{"formula": "the reaction WCl6* + Si* → WCl5* + SiCl* on Si-terminated tetragonal WSi2(112) precovered with 14.5 Si per nm²", "case": "1.24 nm² cell", "xc": "rev-vdW-DF2", "remark": "the surface itself rearranges; the search may have missed a lower arrangement of the layer", "W-Cl separation at the saddle point for the dissociating bond [angstrom]": 2.71, "forming Cl-Si bond distance at the TS [angstrom]": 2.29, "abs(ν_imag) at the TS, rigid slab [cm-1]": 27, "Bader charge on the adsorbate in the transition state (net) [e]": -0.99, "zero-point energy contribution to the forward activation barrier [eV]": -0.02}